When the 121Sb Mössbauer spectrum of Rh8SbTe2 (space group No. 71) is calculated with r2SCAN, the antimony isomer shift referenced to InSb is 3.05 mm/s, the quadrupole coupling eQV_zz at the Sb site is 0.56 mm/s, the electric field gradient V_zz at Sb is -1.29 ×10²¹ V/m² and the EFG asymmetry (Sb) is 0.61.
We ran r2SCAN on the 121Sb Mössbauer spectrum of Pd9GaSb2 (space group P4/mmm) and found that its antimony isomer shift referenced to InSb is 0.45 mm/s, its quadrupole coupling eQV_zz at the Sb site is -0.97 mm/s, its electric field gradient V_zz at Sb is 2.22 ×10²¹ V/m² and its EFG asymmetry (Sb) is 0.00.
When the 121Sb Mössbauer spectrum of Ca2FeSbO6 (space group No. 87) is calculated with r2SCAN, the antimony isomer shift referenced to InSb is 8.30 mm/s, the quadrupole coupling eQV_zz at the Sb site is -0.71 mm/s, the electric field gradient V_zz at Sb is 1.61 ×10²¹ V/m² and the EFG asymmetry (Sb) is 0.00.
We ran r2SCAN+rVV10 on the 121Sb Mössbauer spectrum of MnSbTe2I (space group No. 12) and found that its antimony isomer shift referenced to InSb is -5.33 mm/s, its quadrupole coupling eQV_zz at the Sb site is 5.99 mm/s, its electric field gradient V_zz at Sb is -13.7 ×10²¹ V/m² and its EFG asymmetry (Sb) is 0.10.
When the 121Sb Mössbauer spectrum of Hf3SbS8 (space group No. 166) is calculated with r2SCAN+rVV10, the antimony isomer shift referenced to InSb is -2.82 mm/s, the quadrupole coupling eQV_zz at the Sb site is 1.54 mm/s, the electric field gradient V_zz at Sb is -3.51 ×10²¹ V/m² and the EFG asymmetry (Sb) is 0.00.
When the 121Sb Mössbauer spectrum of NiIrSb (space group P4/nmm) is calculated with r2SCAN, the antimony isomer shift referenced to InSb is 3.43 mm/s, the quadrupole coupling eQV_zz at the Sb site is 3.56 mm/s, the electric field gradient V_zz at Sb is -8.12 ×10²¹ V/m² and the EFG asymmetry (Sb) is 0.00.
When the 121Sb Mössbauer spectrum of YGa2Sb (space group No. 123) is calculated with r2SCAN, the antimony isomer shift referenced to InSb is -0.66 mm/s, the quadrupole coupling eQV_zz at the Sb site is -5.54 mm/s, the electric field gradient V_zz at Sb is 12.6 ×10²¹ V/m² and the EFG asymmetry (Sb) is 0.00.
We ran r2SCAN+rVV10 on the 121Sb Mössbauer spectrum of La6Bi3SbTe2 (space group No. 12) and found that its antimony isomer shift referenced to InSb is 1.13 mm/s, its quadrupole coupling eQV_zz at the Sb site is -0.64 mm/s, its electric field gradient V_zz at Sb is 1.46 ×10²¹ V/m² and its EFG asymmetry (Sb) is 0.82.